DFT results

Substitutional gold on the titanium site in titanium carbide in Fm-3m was studied in DFT-r2SCAN (remark: not checked against measurements), where its E_sol(Au), μ_Au = E_bulk(Au), μ_Ti = E_bulk(Ti) equals 7.22 eV.
the reaction MoH2Cp2* → MoH2(cyclo[CCHCHCHCH])(Cp)* + H* on Mo/N-terminated β-Mo2N(001) was studied in harmonic transition-state theory on optB88-vdW//rev-vdW-DF2 (remark: the same calculation in rev-vdW-DF2 missed its lab check on barriers; it probably has a faster way to split), where its log10(k_f/s⁻¹) at 200 °C equals 8.0, its log10(k_f/s⁻¹) at 300 °C equals 8.8, its log10(k_f/s⁻¹) at 400 °C equals 9.3, its log10 of the reverse rate constant in s⁻¹ at 300 °C, per site at unit coverages equals 5.3 and its reactive sticking coefficient at 300 °C (log10) equals 0.0.
Within LAK on r²SCAN geometries, an O atom (bonded to 1 In, 1 Ga and 2 Zn; 2.88 Å from the defect) at an O vacancy holding two H (charge 0; as two H on metals; the missing O was bonded to 4 Zn; nearest metals Zn at 1.9 Å, Zn at 2.0 Å, Zn at 2.1 Å, Zn at 2.1 Å and Zn at 3.7 Å) in amorphous In-Ga-Zn oxide (In:Ga:Zn = 1:1:4) (remark: such values missed their lab check; a learned potential made the glass; includes a lasting rearrangement of the glass) is found to have a ¹⁷O C_Q of -2.31 MHz.
Within G0W0@r²SCAN + r²SCAN relaxation energies, substitutional yttrium on the carbon site in 3C-silicon carbide (remark: a charge may not be stable; less sure for a partly filled d or f shell; not converged with the cell's size; not checked against measurements) is found to have a donor level (+1/0) above E_v of 1.77 eV.
Cl at the (10-11)[1-210] symmetric tilt grain boundary in hcp Ru (dopant on Ru site, 1.52 dopant atoms/nm²) was studied in r²SCAN + Landauer transport (remark: this method missed its lab check on pure metals' clean boundaries; may not be converged), where its increase in resistance-area product over the clean boundary equals 0.172 fΩ m², its specific resistance equals 0.456 fΩ m², its average electron reflection coefficient equals 42.6 % and its Landauer–Büttiker conductance per unit area equals 0.9329 ×10¹⁵ S/m².
Within ωB97X-D3(BJ), gaseous Sb(vinyl)3⁺ (doublet, rearranged, cation of: trivinylantimony) is found to have a minimum interatomic separation between Sb and C of 2.080 Å.
Within RPBE, B substituting for Si at the coincidence interface of tetragonal MoSi2(110) with β-Si3N4(0001) (areal solute density 1/0.53 nm⁻², commensurate 3:1 surface cells, θ = 29.9°, ε(Si3N4) = 3.1%, 2.8%) (remark: the same calculation in r2SCAN missed its lab check; an idealized interface, with no sites tried inside the Si3N4; the fracture surfaces are metastable) is found to have a ΔW_sep per solute atom (Rice-Wang), solute on the MoSi2 fracture surface, negative for embrittlement of 0.43 eV.
Within PBE0-D3(BJ)//ωB97X-D3(BJ), the CF3O + CHF2 dissociation channel of the isolated CF3OCHF2 molecule (parent molecule: difluoromethyl trifluoromethyl ether) (remark: not checked against measurements) is found to have a ΔE_diss(0 K) of 4.30 eV.